| Compound | Space group | Theory | Average distance from Bi to its 2 nearest neighbors [Å] |
|---|---|---|---|
| orthorhombic K2PbBiSb | Ima2, #46 | r2SCAN | 3.004 |